According to r²SCAN+SOC, C<sub>2</sub>NY<sub>6</sub> (C2/m) has a density of states within about 0.4 eV of the Fermi energy of 0.692 states/eV per atom. At the HLE17 level, AsCrPt<sub>5</sub> (P4/mmm) shows a density of states within about 0.4 eV of the Fermi energy of 0.668 states/eV per atom, a spin polarisation in the vicinity of the Fermi level of 52.75 % and a maximum spin magnetic moment on a single atom of 3.865 Bohr magnetons. At the N12 level, As<sub>5</sub>Sc<sub>4</sub>Ti (I4/m) shows a density of states within about 0.4 eV of the Fermi energy of 0.372 states/eV per atom. At the DFT (LDA) level, ordered Sn<sub>1.25</sub>Si<sub>0.75</sub>GeC (Cm) shows a density of states within about 0.4 eV of the Fermi energy of 0.095 states/eV per atom. According to DFT (r2SCAN), Mg<sub>7</sub>PSc<sub>7</sub>Se<sub>13</sub> (R3) has a density of states within about 0.4 eV of the Fermi energy of 0.502 states/eV per atom. According to r²SCAN+D3(BJ), Ga<sub>2</sub>Hf<sub>6</sub>N (P-3m1) has a density of states within about 0.4 eV of the Fermi energy of 0.726 states/eV per atom. According to hybrid DFT (HSE06), a neutral vacant Pt site (VPt) in MgPdPt<sub>6</sub> (Fm-3m) (32 atoms per supercell) has a density of states within about 0.4 eV of the Fermi energy of 0.750 states/eV per atom. According to DFT (r2SCAN), Al<sub>3</sub>Li<sub>2</sub>NiY<sub>3</sub> (P-62m) has a density of states within about 0.4 eV of the Fermi energy of 0.747 states/eV per atom. At the DFT (LDA) level, AlC<sub>3</sub>Ta<sub>4</sub> (P6<sub>3</sub>/mmc) shows a density of states within about 0.4 eV of the Fermi energy of 0.310 states/eV per atom. According to DFT (r2SCAN), AgPd<sub>6</sub>Pt (P4/mmm) has a density of states within about 0.4 eV of the Fermi energy of 1.437 states/eV per atom. At the DFT (r2SCAN) level, BaIn6AlGa (P4mm) shows a density of states within about 0.4 eV of the Fermi energy of 0.460 states/eV per atom and an ω<sub>max</sub>(Γ) of the simulation cell of 252.0 cm-1. According to hybrid DFT (HSE06), a Bi dopant on a Ge site (BiGe) (site 1 of 5) in C<sub>3</sub>Ge<sub>5</sub>Si<sub>5</sub>Sn<sub>3</sub> (Pm) (1 in every 10 substituted) has a density of states within about 0.4 eV of the Fermi energy of 0.111 states/eV per atom. At the DFT (PBEsol) level, Cr3W2 (C2/m) shows a density of states within about 0.4 eV of the Fermi energy of 0.752 states/eV per atom. At the AM05 level, Ir<sub>11</sub>PdTa<sub>4</sub> (Ama2) (far configuration) shows a density of states within about 0.4 eV of the Fermi energy of 0.412 states/eV per atom. According to hybrid DFT (HSE06), a neutral vacant Ag site (VAg) (site 6 of 6) in Ag<sub>11</sub>CuSbSn<sub>3</sub> (Pmm2) (32 atoms per supercell) has a density of states within about 0.4 eV of the Fermi energy of 0.247 states/eV per atom. At the DFT (r2SCAN) level, Co substituting for Fe (next to 1 Al and 13 Fe) in Fe8Al (I4/mmm) (1 in 24) shows a density of states within about 0.4 eV of the Fermi energy of 0.678 states/eV per atom, a spin polarisation in the vicinity of the Fermi level of -48.33 %, a net spin magnetisation per cell of 60.17 Bohr magnetons and a maximum spin magnetic moment on a single atom of 2.774 Bohr magnetons. According to TM, InNScZr<sub>2</sub> (P4/mmm) has a density of states within about 0.4 eV of the Fermi energy of 0.658 states/eV per atom. At the DFT (r2SCAN) level, a neutral Cu-on-Co antisite (next to 6 Co, 4 Cu and 2 Ni) in Co4NiCu3 (R-3m) (32-atom cell) shows a density of states within about 0.4 eV of the Fermi energy of 0.783 states/eV per atom, a spin polarisation in the vicinity of the Fermi level of -65.15 %, a net spin magnetisation per cell of 29.2 Bohr magnetons and a maximum spin magnetic moment on a single atom of 1.983 Bohr magnetons. At the SOGGA level, Y5Nb2O12 (C2/m) shows a density of states within about 0.4 eV of the Fermi energy of 0.081 states/eV per atom. According to AM05, a neutral Ge vacancy (next to 1 C) in Ge2Si2C (Cm) (50-atom cell) has a density of states within about 0.4 eV of the Fermi energy of 0.154 states/eV per atom. At the DFT (r2SCAN) level, CCo<sub>2</sub>MgRh (P4/mmm) shows a density of states within about 0.4 eV of the Fermi energy of 0.530 states/eV per atom, a spin polarisation in the vicinity of the Fermi level of -12.88 % and a maximum spin magnetic moment on a single atom of 1.266 Bohr magnetons. At the hybrid DFT (HSE06) level, a neutral Mg-on-Zr antisite (site 5 of 5) in Mg3HfZr12 (P4/mmm) (32-atom cell) shows a density of states within about 0.4 eV of the Fermi energy of 0.875 states/eV per atom. According to BEEF-vdW, scandium monosulfide (P6<sub>3</sub>/mmc) has a density of states within about 0.4 eV of the Fermi energy of 0.450 states/eV per atom. At the DFT (r2SCAN) level, C<sub>2</sub>PSbTi<sub>4</sub> (P-6m2) shows a density of states within about 0.4 eV of the Fermi energy of 0.482 states/eV per atom. At the r²SCAN+rVV10 level, HfSe<sub>2</sub>TaTe<sub>2</sub> (Cm) shows a density of states within about 0.4 eV of the Fermi energy of 0.433 states/eV per atom. According to rVV10, Mo2Se3Te (Pm) has a density of states within about 0.4 eV of the Fermi energy of 0.340 states/eV per atom. At the rMS-RPBEl level, a Zn dopant on an Au site (ZnAu) in AuBaMg<sub>2</sub>Si (I4mm) (1 in every 5 substituted) shows a density of states within about 0.4 eV of the Fermi energy of 0.407 states/eV per atom. At the WC level, a neutral vacant Sc site (VSc) in CoSc<sub>2</sub>Si<sub>2</sub> (P4/mbm) (30 atoms per supercell) shows a density of states within about 0.4 eV of the Fermi energy of 0.716 states/eV per atom. At the DFT (PBEsol) level, a neutral vacant La site (VLa) (14-fold site) in CoLa<sub>6</sub>Te<sub>2</sub> (P31m) (27 atoms per supercell) shows a density of states within about 0.4 eV of the Fermi energy of 1.050 states/eV per atom. At the DFT (r2SCAN) level, an Au dopant on a Co site (AuCo) (next to 6 Co, 2 Ni and 4 Pd) in Co<sub>3</sub>Ni<sub>4</sub>Pd (Pmm2) (1 in every 12 substituted) shows a density of states within about 0.4 eV of the Fermi energy of 0.940 states/eV per atom, a spin polarisation in the vicinity of the Fermi level of -70.75 %, a net spin magnetisation per cell of 33.92 Bohr magnetons and a maximum spin magnetic moment on a single atom of 2.055 Bohr magnetons. According to r²SCAN+SOC, an Al dopant on a B site (Al<sub>B</sub>) in AlB2-type vanadium diboride (P6/mmm) (1 in every 16 substituted) has a density of states within about 0.4 eV of the Fermi energy of 0.385 states/eV per atom. According to vdW-DF3-opt1, a Ge dopant on a Si site (Ge<sub>Si</sub>) (next to 5 Si, 4 V and 1 W) in MoSi<sub>8</sub>VW<sub>2</sub> (P4/mmm) (1 in every 32 substituted) has a density of states within about 0.4 eV of the Fermi energy of 0.238 states/eV per atom.